Simulation summary

| Formula | Symmetry | Functional | Result |
|---|---|---|---|
| ordered YSc3Al0.5Ga0.5N5 | C2, no. 5 | mBJ | hole mass (harmonic mean over directions) 0.463 m_e |
| Sc5Co2Ag | Fmmm, no. 69 | DFT-HSE06 | density of states within about 0.4 eV of the Fermi level 0.728 states/eV per atom |